Formula, Case, Method, Remark, Harmonic normal-mode frequency [1/cm]
α-cristobalite SiO₂(101) surface with 4.9 single silanol groups per nm², "band of the rock of CH3 bonded to C (the highest in wavenumber of 3 such; one mode per cell) at the reacting site after the step O-SiMe3* + AlMe2(OiPr) → O-AlMe(OiPr)* + SiMe4 (earlier: SiMe3(NMe2) binds at O-H and loses NMe2 as HNMe2), slab model with a cell area of 1.6 nm²", GGA-PBEsol, such values missed their lab check in r2SCAN+rVV10; the product may have lower forms, 1151